We ran r2SCAN+rVV10 on tetragonal I5InPb (P4/n) and found that its calculated band gap Eg is 1.92 eV.